First-principles data

Within HSE06 on r2SCAN geometries, an O atom (bonded to 1 In and 3 Zn; 2.53 Å from the defect) at an O vacancy holding one H (charge -1; as H on metal; the missing O was bonded to 2 In, 1 Ga and 1 Zn; nearest metals In at 2.1 Å, Ga at 2.1 Å, Zn at 2.2 Å, In at 2.3 Å and Zn at 3.3 Å) in amorphous InGaZnO4 (remark: such values missed their lab check; a learned potential made the glass; it may ionize in a larger cell; metals trap two of the electrons, and in HSE06 such forms are almost never as stable as charge +1) is found to have a quadrupole coupling C_Q of ¹⁷O of -1.94 MHz.

Within PBEsol on r2SCAN+rVV10 geometries, the 8-formula-unit CaTiO3 perovskite supercell with 7 Zr substituted for Ti (one quasi-random cell, stress-free, space group P-1, pseudocubic axes a ≤ b ≤ c) (remark: not checked against measurements) is found to have a mean Born effective charge of Ti along a of 6.18 e, a mean Born effective charge of Ti along b of 6.11 e, a mean Born effective charge of Ti along c of 6.31 e, a mean Born effective charge of O along a of -2.74 e, a mean Born effective charge of O along b of -2.80 e and a mean Born effective charge of O along c of -2.81 e.

Within HSE06-D3(BJ)//r2SCAN+rVV10, the reaction O-H* + O-AlMeCl* → (O)2AlCl* + CH4 (later ligand exchange; following O-H* + AlMe2Cl → O-AlMeCl* + CH4; the grafted Al is bonded to one O and one OH of the surface) on amorphous SiO2 with 4.1 OH/nm² (1.45 nm² cell) (remark: not checked against measurements; one patch of a glass that a learned potential made) is found to have a reaction energy (to the separated products) of 0.16 eV, a reaction energy (to the separated products, at the best site found) of -0.14 eV, a reaction energy (to the adsorbed products, before desorption) of -0.14 eV and a desorption energy of the gaseous product of 0.30 eV.

Within r2SCAN + Landauer transport, Mn at a (10-13)[1-210] STGB in hcp Ru (substituting for Ru, 1.5 solute atoms per nm²) (remark: this method missed its lab check on pure metals' clean boundaries; the functionals differ widely on the added resistance; what a magnetic solute adds depends strongly on the functional; may not be converged) is found to have a specific resistance added to the clean boundary's of 0.043 fΩ m², a specific resistance of 0.362 fΩ m², a mean electron reflection probability of 39.0 % and a Landauer conductance per area of 1.076 ×10¹⁵ S/m².

Within PBEsol ΔSCF on r2SCAN geometries, a C_{N}-Al_{Si} pair in beta-silicon nitride (charge 0, on the N site with 3 Si at 1.73 Å, atom: C with 1 N at 1.72 Å, 2 Si at 1.86 Å and 1 Al at 1.98 Å, part of the defect) (remark: such values missed their lab check) is found to have a core-level C 1s binding-energy shift (relative to C on Si's site at charge 0) of -5.40 eV.

Tetrakis(dimethylamido)hafnium adsorbed on amorphous HfO2 with 6.7 OH/nm² (1.19 nm² cell) was studied in ωB97M-V//r2SCAN+rVV10 (remark: not checked against measurements; includes a rearrangement of the surface; one patch of a glass that a learned potential made), where its molecular adsorption energy (negative if bound) equals -2.20 eV.

Within transition-state theory on r2SCAN+rVV10, the reaction Ru(EtCp)(C7H8)* + H2 → RuH(C7H8)* + EtCpH on Cu2O(100) with 5.6 bridging OH per nm² (a model of copper's native oxide), carrying the product of Ru(EtCp)2 → C14H17Ru* + H* (by C-H scission, and then H2O leaves to the gas, taking the surface's OH with it) (1.43 nm² cell, gas at 10 Pa) (remark: not checked against measurements; the precursor's own reaction is doubtful; the reference surface relaxed to a lower form; the surface rearranged as it relaxed) is found to have a log10 of the net rate per site in s⁻¹, ignoring competing reactions (150 °C) of -21.2, a log10 of the net rate per site in s⁻¹, ignoring competing reactions (250 °C) of -15.6, a log10 of the net rate per site in s⁻¹, ignoring competing reactions (350 °C) of -11.9 and a log10 of the net rate per site in s⁻¹, ignoring competing reactions (450 °C) of -9.5.

Within HSEsol, a H_{i}-N_{O} pair in α-alumina (space group No. 167) (in its lowest form at each charge) (remark: the pair may not be bound; not checked against measurements) is found to have a relaxation volume (charge -2, Fermi level at the valence band top) of 8.8 Å³, a relaxation volume (charge -2, Fermi level at the conduction band bottom) of -7.0 Å³, a slope of the formation energy with tensile biaxial strain in the (001) plane (charge -2, Fermi level at the valence band top) of -564 meV/%, a slope of the formation energy with tensile strain under uniaxial stress along [100] (charge -2, Fermi level at the valence band top, minimum over orientations) of -218 meV/% and a slope of the formation energy with tensile strain under uniaxial stress along [100] (charge -2, Fermi level at the valence band top, maximum over orientations) of -177 meV/%.

the gas-phase reaction AlH2(hfac) → AlH2 + hfac (hfac: hexafluoroacetylacetonate) was studied in rev-vdW-DF2//PBE0-D3(BJ) (remark: not checked against measurements), where its reaction enthalpy at 298 K equals 555.6 kJ/mol.

The reaction SiH3CH3(g) → SiH2CH3* + H* (dissociative adsorption) at two neighbouring rebonded atoms at a step's foot (bare Si and bare Si) on adsorbate-free Si(001)-2×1 with SB steps in the rebonded configuration (4.73 nm² cell) was studied in transition-state theory on RPBE//r2SCAN+rVV10 (remark: r2SCAN+rVV10 missed its lab check on barriers; the steps were kept buckled, though a level form with spins is lower in some methods), where its log10 of the rate of crossing the barrier in s⁻¹ (from the gas at 1 Torr, per free site, 400 °C) equals 0.2, its log10 of the rate of crossing the barrier in s⁻¹ (from the gas at 1 Torr, per free site, 600 °C) equals 0.7, its log10 of the rate of crossing the barrier in s⁻¹ (from the gas at 1 Torr, per free site, 800 °C) equals 1.0 and its log10 of the rate of crossing the barrier in s⁻¹ (from the gas at 1 Torr, per free site, 1000 °C) equals 1.2.

Within r2SCAN on r2SCAN+rVV10 geometries, a surface Mo atom (bonded to 2 H and 10 Mo; 0.1 Å above the adsorbate-free surface's top heavy atom) beside intact adsorbed H2 on bare Mo(110) surface (coverage 0.89 per nm²) (remark: at best metastable, as a reacted form is lower) is found to have a Bader charge of Mo (ground state) of 0.08 e and a Bader charge of Mo (with the core hole, counting its charge) of -0.37 e.